Formula  Space group  System  Method  Volume [Å³/atom]
Pd₃PtSi₄  Pm  +3.6% biaxial strain in the (010) plane  PET-MAD-S 1.6 (machine-learned potential)  15.1
Ga₂MoSc  Pmm2  -  GGA-PBE  17.4